Crystal & Space group & System & Theory & Result \\
\hline
CuCN2 & No. 63 & two-dimensional (2D) nanosheet, 2 layers thick & r²SCAN+D3(BJ) & average nearest-neighbor distance 1.415 angstrom; thickness excluding van der Waals radii 4.602 angstrom; average interlayer distance d 3.107 angstrom \\
(11-20)-oriented V2SiN2S2 surface & No. 187 & 6.0 Å thick film & r²SCAN & average nearest-neighbor distance 1.952 angstrom; separation of the film's two opposite outermost atomic planes 6.368 angstrom; smallest interatomic separation 1.633 angstrom \\
(100)-oriented YPd2Zn4 surface & No. 136 & 11.0 Å thick film & r²SCAN & average nearest-neighbor distance 2.583 angstrom; separation of the film's two opposite outermost atomic planes 10.29 angstrom; smallest interatomic separation 2.450 angstrom \\
(010)-oriented La2RuFeSi4 surface & No. 38 & 10.5 Å thick film & GGA-PBEsol & average nearest-neighbor distance 2.502 angstrom; separation of the film's two opposite outermost atomic planes 8.810 angstrom; smallest interatomic separation 2.262 angstrom \\
(11-20)-oriented Sc4RhInGa2 surface & No. 166 & 7.1 Å thick film & r²SCAN & average nearest-neighbor distance 2.809 angstrom; separation of the film's two opposite outermost atomic planes 5.616 angstrom; smallest interatomic separation 2.579 angstrom \\
Be6NiZn & R-3m & (11-20) surface, 7.3 Å film & r²SCAN & average nearest-neighbor distance 2.194 angstrom; separation of the film's two opposite outermost atomic planes 6.570 angstrom; smallest interatomic separation 2.148 angstrom \\
Nb3VN4 & P3m1 & (11-20) surface, 6.2 Å film & r²SCAN & average nearest-neighbor distance 1.940 angstrom; separation of the film's two opposite outermost atomic planes 5.003 angstrom; smallest interatomic separation 1.783 angstrom \\
InGaSSe & P2/m & (100) surface, 9.4 Å film & GGA-PBEsol & average nearest-neighbor distance 2.446 angstrom; separation of the film's two opposite outermost atomic planes 9.164 angstrom; smallest interatomic separation 2.366 angstrom \\
(100)-oriented Nb5Pd2 surface & No. 139 & 6.6 Å thick film & r²SCAN & average nearest-neighbor distance 2.698 angstrom; separation of the film's two opposite outermost atomic planes 5.176 angstrom; smallest interatomic separation 2.637 angstrom \\
Sc4GaAlN2 & P-6m2 & (11-20) surface, 6.4 Å film & r²SCAN & average nearest-neighbor distance 2.251 angstrom; separation of the film's two opposite outermost atomic planes 4.767 angstrom; smallest interatomic separation 2.048 angstrom \\
Ti2VSn & - & (110) surface slab, ≈12-Å-thick layer with the outermost Sn substituted by Pb, indices in the ordered crystal's lattice basis & GGA-PBEsol & average nearest-neighbor distance 2.669 angstrom; thickness excluding van der Waals radii 10.34 angstrom; substituent–host nearest-neighbor distance in the film 2.920 angstrom \\
TiTaC & P3m1 & (11-20) surface, 4.6 Å film & r²SCAN & average nearest-neighbor distance 2.048 angstrom; separation of the film's two opposite outermost atomic planes 2.998 angstrom; smallest interatomic separation 2.013 angstrom \\